monoclinic VYOSe₂ (C2/m), at 10 GPa
functional: hybrid DFT (HSE06)
net spin moment: 0.4 Bohr magnetons per atom

LaOsH6 (R-3m), on the lattice of ThOsH6
functional: r2SCAN+SOC
net spin moment: 0.1 Bohr magnetons per atom

cubic CdMn₄Nb (F4̄3m)
functional: DFT (r2SCAN)
net spin moment: 2.2 Bohr magnetons per atom

CeCuOS (P4/nmm)
functional: PBEsol+SOC
net spin moment: 0.2 Bohr magnetons per atom

hexagonal Au₅Mn (P6̄2m), at 9 GPa
functional: DFT (LDA)
net spin moment: 0.7 Bohr magnetons per atom

cubic Ni₂GeO₄ (Fd3̄m), at 16 GPa
functional: PBEsol+SOC
net spin moment: 0.6 Bohr magnetons per atom

rhombohedral CrAuS₂ (R3̄m), -1% biaxial strain in the (10-10) plane
functional: mBEEF
net spin moment: 0.0 Bohr magnetons per atom

hexagonal VS₂ (P6₃mc)
functional: r2SCAN+D3(BJ)
net spin moment: 0.3 Bohr magnetons per atom

rhombohedral TiNaPoTe (R3̄m)
functional: hybrid DFT (HSE06)
net spin moment: 0.2 Bohr magnetons per atom

rhombohedral CuCoSr₂ (R3m)
functional: PBEsol+SOC
net spin moment: 0.1 Bohr magnetons per atom

FeRuRhGe (F-43m)
functional: hybrid DFT (HSE06)
net spin moment: 1.2 Bohr magnetons per atom

Ru2Ni2GeSi (P4mm)
functional: DFT-PBEsol
net spin moment: 0.2 Bohr magnetons per atom

orthorhombic CrCuO₂ (Cmcm)
functional: AM05+U
net spin moment: 0.0 Bohr magnetons per atom

CsCl-type CoSi (Pm3̄m), +4.5% shear strain between [001] and [110]
functional: hybrid DFT (HSE06)
net spin moment: 0.5 Bohr magnetons per atom

monoclinic MnBaSO (P2₁/m), +2% biaxial strain in the (010) plane
functional: hybrid DFT (HSE06)
net spin moment: 0.0 Bohr magnetons per atom

tetragonal Ni₂CoFe (P4/mmm)
functional: DFT (LDA)
net spin moment: 1.3 Bohr magnetons per atom

rhombohedral OsCsF₆ (R3̄), +1.5% uniaxial strain along [1-100]
functional: r2SCAN+D3(BJ)-ATM
net spin moment: 0.4 Bohr magnetons per atom

cubic MoLiNa₂F₆ (Fm3̄m)
functional: r2SCAN+D3(BJ)
net spin moment: 0.3 Bohr magnetons per atom

SrRuO3 (I4/mcm), +2% uniaxial strain along [001]
functional: hybrid DFT (HSE06)
net spin moment: 0.4 Bohr magnetons per atom
observed: unstrained SrRuO3 (orthorhombic perovskite, Pnma): saturation moment per atom = 0.28 μB

Gadox (Gd₂O₂S)
functional: mBEEF
net spin moment: 2.8 Bohr magnetons per atom

tetragonal Al₂RuCo₃ (P4mm)
functional: DFT (r2SCAN)
net spin moment: 0.9 Bohr magnetons per atom

ErFe2Si2 (I4/mmm), -1% biaxial strain in the (001) plane
functional: hybrid DFT (HSE06)
net spin moment: 1.0 Bohr magnetons per atom

rhombohedral RuLaBa₂O₆ (R3̄), -0.75% biaxial strain in the (0001) plane
functional: DFT-PBEsol
remark: not the ground state
net spin moment: 0.3 Bohr magnetons per atom

MnNi5 (Cmmm)
functional: DFT (r2SCAN)
net spin moment: 1.2 Bohr magnetons per atom